Simulation summary

BaBi2SnS6 [P2_1/m, #11]
functional: r2SCAN meta-GGA
formation energy from the elements: -0.8 eV atom⁻¹

CuMnBO3 [P1, #1]
functional: r2SCAN+U
formation energy from the elements: -1.9 eV atom⁻¹

silver tellurite (Ag2TeO3) [P2_1/c, #14]
functional: HSE06 hybrid DFT
formation energy from the elements: -0.5 eV atom⁻¹

Tm3B49C7 [P1, #1]
functional: r2SCAN meta-GGA
formation energy from the elements: -0.3 eV atom⁻¹

Al2TaO5 [Pnnm]
functional: r2SCAN meta-GGA
formation energy from the elements: -3.1 eV atom⁻¹

Mg3SbN [P63/mmc]
functional: r2SCAN meta-GGA
formation energy from the elements: -0.7 eV atom⁻¹

SrRu2Te5 [P2_1/c, #14]
functional: r2SCAN meta-GGA
formation energy from the elements: -0.7 eV atom⁻¹

Mg2GeS4 [Pnma]
functional: r2SCANh
formation energy from the elements: -1.2 eV atom⁻¹

YNbF6 [Pm]
functional: r2SCAN meta-GGA
formation energy from the elements: -3.7 eV atom⁻¹

germanium(IV) sulfide (GeS2) [F222, #22]
functional: HSE06 hybrid DFT
formation energy from the elements: -0.4 eV atom⁻¹
experiment: GeS2 (phase not stated): formation enthalpy = -125.4 kJ/mol (298 K)

La6O8(O2) [C2/m]
functional: r2SCAN meta-GGA
formation energy from the elements: -3.4 eV atom⁻¹

RuIr11 [Cmmm, #65]
functional: r2SCAN meta-GGA
formation energy from the elements: 0.0 eV atom⁻¹

Cu3ZnBeO5 [P4_2mc, #105]
functional: HSE06 hybrid DFT
formation energy from the elements: -1.3 eV atom⁻¹

K8Pb2O7(O2) [P1]
functional: r2SCAN meta-GGA
formation energy from the elements: -1.3 eV atom⁻¹

TcClF3 [P6_3/m, #176]
functional: r2SCAN+rVV10
formation energy from the elements: -2.0 eV atom⁻¹

Th2GaP [Cmcm, #63]
functional: r2SCAN meta-GGA
formation energy from the elements: -1.1 eV atom⁻¹

Nb6VGe [Pm-3]
functional: r2SCAN meta-GGA
formation energy from the elements: -0.2 eV atom⁻¹

Ga2ReN3 [Cm, #8]
functional: r2SCAN meta-GGA
formation energy from the elements: -0.3 eV atom⁻¹

GaSi5 [P-6m2]
functional: r2SCAN meta-GGA
formation energy from the elements: 0.3 eV atom⁻¹

Co7Ge [Cmcm, #63]
functional: r2SCAN meta-GGA
formation energy from the elements: 0.0 eV atom⁻¹

LaNi2NO5 [C2/m, #12]
functional: r2SCAN+U
formation energy from the elements: -1.7 eV atom⁻¹

ZnFe2S4 [I-42m, #121]
functional: r2SCAN meta-GGA
formation energy from the elements: -0.6 eV atom⁻¹

Cu2HfO4 [P-1, #2]
functional: r2SCAN meta-GGA
formation energy from the elements: -2.0 eV atom⁻¹

Pb2TiO6 [Pbcn, #60]
functional: r2SCAN meta-GGA
formation energy from the elements: -1.7 eV atom⁻¹